Simulation summary

Formula; Symmetry; Functional; Colour CIELAB (L*); Colour CIELAB (a*); Colour CIELAB (b*); Colour CIELAB (C*)
uranium antimonide; R-3m; r2SCAN+rVV10; 67; 2; -1; 2
Ca3Ag2Ge; P-3m1; r²SCAN; 78; 2; 6; 6
V6MoIr; Amm2; r²SCAN; 81; 2; 3; 4
Pt4Zn5Ga2; P2/m; r²SCAN; 78; 2; 6; 6
Sc6SiS4; Cmcm; r²SCAN; 70; 9; 4; 10
Cu5AgAu6; Immm; r²SCAN; 83; 2; 13; 13
Nb6Mo5Ge; Immm; r²SCAN; 82; 0.00; 3; 3
V3Co3Pt2; Pmmm; r²SCAN; 83; -1; -2; 2
Hf6RuTe2; P-62m; r²SCAN; 77; -1; 1; 1
Y3MgNi8; R3m; r²SCAN; 80; 2; 5; 5
CaZr5N6; C2/m; r²SCAN; 90; -13; 73; 74
Zr3AsP2; P63/mmc; r²SCAN; 75; 4; 13; 13
Ti3Mo2Ir; Cmmm; r²SCAN; 81; -1; 5; 5
HfTiAl2; P4/mmm; r²SCAN; 75; 1; 2; 3
Y4GeTeS2; P2/m; r²SCAN; 63; 2; 3; 3
CeOs2; Fd-3m; r²SCAN; 81; -1; -2; 2
CaPt4Bi12; Im-3; r2SCAN+rVV10; 82; 0.00; 3; 3
Co2Pt2O7; Fd-3m; r2SCAN+U; 43; 5; -10; 12
Ni5GaB; P4/mmm; r²SCAN; 83; -1; 3; 3
Y2Ni3PtIn2; P3m1; r²SCAN; 78; -2; 7; 7
cubic perovskite BaNbO3; Pm-3m; r²SCAN; 49; 69; 34; 77
La2Pd4AlSn3; P-4m2; r²SCAN; 77; -3; 14; 15
Sc3Pd2CuAl3; P-62m; r²SCAN; 81; 1; 5; 5
Sr2In3Sn; Cm; r²SCAN; 82; -4; 0.00; 4
Ca2Rh2Sb; C2/c; r²SCAN; 77; 1; 2; 2
Ca3Cu2Si4; C2/m; r²SCAN; 70; -1; 2; 2
La3Rh2In3Ge; P-62m; r²SCAN; 79; 1; 1; 2
Mg4InSn; P4/mmm; r²SCAN; 79; -4; -12; 13
Ag2Au2In; C2/c; r²SCAN; 91; 0.00; 11; 11
MgHfCo2; P4/mmm; r²SCAN; 78; 0.00; 1; 1
Ta6Mo; R-3m; r²SCAN; 74; 1; -1; 2
MgRhCu4; F-43m; r²SCAN; 86; 0.00; 1; 1